Simulation summary

Zn$_{2}$Ge$_{2}$Sb$_{3}$P [C2, #5] by rSCAN (remark: doubtful: it includes the strain energy of another functional's geometry) => energy of mixing from ZnGeP2 and ZnGeSb2 in the I-42d structure 27.99 meV/atom